formula & case & method & distance from the F solute to the nearest Mo atom [Å] & F solute charge from Bader analysis [e] & volume of the Voronoi polyhedron around the F solute [Å³] \\
\hline
fluorine at the Σ13 (431)[-111] symmetric tilt boundary of body-centered cubic Mo & energetically preferred site, 1.01 nm² of boundary area per solute atom & r²SCAN & 2.14 & -0.82 & 12.7 \\